Simulation summary

1. low-cristobalite SiO2 (101) facet terminated by single silanols at 4.9/nm², C atom (in C2H7HfO2; bonded to 3 H and O; one of 2 alike) of the adsorbed product of the step O-Hf(OMe)3* → O-HfH(OMe)2* + H2C=O (earlier: Hf(OMe)4 monomer binds at O-H and loses OMe as MeOH), coverage 0.61 per nm²: r2SCAN ΔSCF on r2SCAN+rVV10 geometries (remark: its lab check passed, but had no case like this; the product may have lower forms) core-level C 1s binding energy (from the vacuum level of the adsorbate-free surface, calibrated to one measured line) 291.81 eV
2. hydroxylated (-111) face of monoclinic-phase HfO2 bearing 2.3 terminal and 2.3 bridging OH groups per square nanometer, C atom (in C7H9Ru; bonded to H, 2 C and Ru; one of 4 alike) of the adsorbed product of the step O-H* + Ru(EtCp)(dmpd) → O-Ru(EtCp)* + Hdmpd (dmpd = 2,4-dimethylpentadienyl), coverage 0.76 per nm²: HSE06 ΔSCF on r2SCAN+rVV10 geometries (remark: its lab check passed, but had no case like this; the product may have lower forms) core-level C 1s binding energy (from the vacuum level of the adsorbate-free surface, calibrated to one measured line) 290.01 eV
3. Ru(0001), with a quarter layer of O in hcp hollows (2×2), C atom (bonded to 2 H, and to 3 Ru of the surface) of intact adsorbed CH2, coverage 0.99 per nm²: RPBE ΔSCF on r2SCAN+rVV10 geometries core-level C 1s binding energy (from the Fermi level, calibrated to one measured line) 283.58 eV
4. clean α-Al2O3(0001) surface, C atom (bonded to 3 H and C) of intact adsorbed EtCOOH, coverage 0.73 per nm²: r2SCAN ΔSCF on r2SCAN+rVV10 geometries (remark: at best metastable, as a reacted form is lower) core-level C 1s binding energy (from the vacuum level of the adsorbate-free surface, calibrated to one measured line) 290.83 eV